Calculated properties

tetragonal RhSn2 in I4/mcm, #140 / r²SCAN / DOS at the Fermi level 0.39 per eV per atom
BaMgAu in P4/nmm / r²SCAN / K_0 18 GPa
tetragonal Mn6Ga2C in P4/mmm, #123 / r²SCAN / K_0 100 GPa
orthorhombic SrHo2O4 in Pnma, #62 / r²SCAN / average atomic basin volume of strontium from Bader analysis 16.2 Å³ / average atomic basin volume of holmium from Bader analysis 13.0 Å³ / average atomic basin volume of oxygen from Bader analysis 14.6 Å³